DFT results

crystal	symmetry	functional	computed bandgap [eV]
Y<sub>2</sub>FeAg	P4/mmm, no. 123	MVS	0.0